r2SCAN+SOC gives rhombohedral La<sub>2</sub>AgAu (R-3m) a density of states within about 0.2 eV of the Fermi level of 1.106 states/eV per atom and a mean Fermi velocity of 2.494 10⁵ m/s.